Simulation summary

formula	space group	method	remark	result
lanthanum molybdenum oxide La$_2$Mo$_2$O$_9$	P$\bar{1}$	r²SCAN+U	-	energy of formation -2.8 eV/atom
Dy5Lu3Ru2Sn2	F-43m	r²SCAN	4f moments left out	net moment 0.0 μB/atom
ordered BeGe$_{0.5}$Si$_{0.5}$As$_2$	I$\bar{4}$	r²SCAN+rVV10	-	net moment 0.0 μB/atom
Mn13Si3	P4mm	r²SCAN	-	calculated band gap 0.0 eV